formula; symmetry; case; method; result
Ti2CN; P3m1; -1.2% uniaxial strain along [0001]; GFN1-xTB (tight binding); "strain energy 1.255 meV/atom; longitudinal stress in uniaxial tension (+) or compression (−) -3.914 GPa"
PbSiF6; R-3; +1% biaxial strain in the (10-10) plane, other dimensions held; SevenNet-0 (machine-learned potential); "strain energy 0.412 meV/atom; mean in-plane stress σ∥ (positive = tensile) 0.413 GPa"
AlGaAsSb; P3m1; -0.5% uniaxial strain along [1-100]; DFT-r2SCAN; "strain energy 0.203 meV/atom; longitudinal stress in uniaxial tension (+) or compression (−) -0.499 GPa"
rock salt SnSe; Fm-3m; +0.75% uniaxial strain along [001]; DFT-PBEsol; "strain energy 0.538 meV/atom; longitudinal stress in uniaxial tension (+) or compression (−) 1.047 GPa"
SnInAg6; P4/mmm; -1% uniaxial strain along [001]; SevenNet-0 (machine-learned potential); "strain energy 0.189 meV/atom; longitudinal stress in uniaxial tension (+) or compression (−) -0.311 GPa"
Cd2Pb3Se5; C2/m; -2% biaxial strain in the (001) plane; DFT-PBEsol; "strain energy 7.551 meV/atom; mean in-plane stress σ∥ (positive = tensile) -2.316 GPa"
YSc4N5; R-3m; -0.5% uniaxial strain along [0001]; MACE-MPA-0+D3(BJ) (machine-learned potential); "strain energy 0.366 meV/atom; longitudinal stress in uniaxial tension (+) or compression (−) -1.984 GPa"
AlCuAg; P3m1; +4.5% shear strain between [1-100] and [11-20]; EAM (force field); "strain energy 4.136 meV/atom; shear component of the stress tensor 1.889 GPa"
FeAsS; P21/c; -2% biaxial strain in the (100) plane; PET-MAD-S 1.6 (machine-learned potential); "strain energy 13.94 meV/atom; mean in-plane stress σ∥ (positive = tensile) -8.254 GPa"
Cd3S2Te; P3m1; -3% biaxial strain in the (0001) plane; DFT-r2SCAN; "strain energy 15.31 meV/atom; mean in-plane stress σ∥ (positive = tensile) -2.769 GPa"
h-BN; P63/mmc; +1.2% uniaxial strain along [11-20]; rev-vdW-DF2; "strain energy 3.248 meV/atom; longitudinal stress in uniaxial tension (+) or compression (−) 9.707 GPa"
CSi7; Amm2; +1% uniaxial strain along [010]; PET-OMat-S (machine-learned potential); "strain energy 1.050 meV/atom; longitudinal stress in uniaxial tension (+) or compression (−) 1.909 GPa"
WN2; Fd-3m; +3% uniaxial strain along [001]; DFT-PBE; "strain energy 4.122 meV/atom; longitudinal stress in uniaxial tension (+) or compression (−) 1.760 GPa"
trigonal K2GeF6; -; -1% uniaxial strain along [0001]; DFT-r2SCAN; "strain energy 0.402 meV/atom; longitudinal stress in uniaxial tension (+) or compression (−) -0.547 GPa"
zinc-blende AlAs; F-43m; -3% biaxial strain in the (001) plane, other dimensions held; MACE-MPA-0 (machine-learned potential); "strain energy 25.91 meV/atom; mean in-plane stress σ∥ (positive = tensile) -6.214 GPa"
TiZrHf2S8; P2/m; +4.5% uniaxial strain along [010]; PET-OMat-S+D3(BJ) (machine-learned potential); "strain energy 15.80 meV/atom; longitudinal stress in uniaxial tension (+) or compression (−) 5.302 GPa"